Simulation summary

| crystal | case | theory | remark | result |
|---|---|---|---|---|
| a regular Si-N bond near the interface of nitrided SiO2 on the polar faces of 4H-SiC | 1.6 Å into the amorphous SiO2 from interface 1, the Si face, (0001), of 4H-SiC against nitrided SiO2, total charge 0, reaction: Si-N + H2 → Si-H + H-N | HISS | one path at one site in one model; may include a change elsewhere in the stack; not checked against measurements | IS energy referenced to the separated reactants, neutral site and gas-phase H2 0.03 eV; transition-state energy relative to the isolated neutral site and gas-phase H2 2.37 eV; ΔEFS vs. neutral site + H2(g) 0.81 eV |
| regular Al–O bond near the Al2O3/As-terminated In0.5Ga0.5As(001) interface | 1.7 Å into the amorphous Al2O3 from interface 1, the upper As-terminated (001) face of In0.5Ga0.5As against Al2O3, total charge 0, reaction: Al-O + H2 → Al-H + H-O | r2SCAN+rVV10 | one path at one site in one model; may include a change elsewhere in the stack; not checked against measurements | IS energy referenced to the separated reactants, neutral site and gas-phase H2 0.73 eV; transition-state energy relative to the isolated neutral site and gas-phase H2 1.69 eV; ΔEFS vs. neutral site + H2(g) 0.17 eV |
| O-vacancy defect near the Al-doped HfO2/SiO2/Si(001) interfaces | 0.8 Å into the amorphous SiO2 from interface 2, the first interface of SiO2 with HfO2, total charge 0, reaction: Si-Si + H2 → Si-H + H-Si | HISS | one path at one site in one model; an end point may not be fully relaxed; may include a change elsewhere in the stack; not checked against measurements | IS energy referenced to the separated reactants, neutral site and gas-phase H2 0.15 eV |
| regular Si-Si bond near the SiO2/relaxed Si0.5Ge0.5(001) interface | 0.7 Å into the Si0.5Ge0.5 from interface 2, total charge 0, reaction: Si-Si + H2 → Si-H + H-Si | r2SCAN+rVV10 | one path at one site in one model; not checked against measurements | IS energy referenced to the separated reactants, neutral site and gas-phase H2 0.16 eV; transition-state energy relative to the isolated neutral site and gas-phase H2 2.15 eV; ΔEFS vs. neutral site + H2(g) 1.07 eV |
| regular Ge-O bond near the Al2O3/Ge(001) interface | 0.1 Å into the amorphous Al2O3 from interface 1, the upper (001) face of Ge against Al2O3, total charge 0, reaction: Ge-O + H2 → Ge-H + H-O | HSE06 | one path at one site in one model; not checked against measurements | IS energy referenced to the separated reactants, neutral site and gas-phase H2 0.17 eV; transition-state energy relative to the isolated neutral site and gas-phase H2 0.83 eV; ΔEFS vs. neutral site + H2(g) 0.19 eV |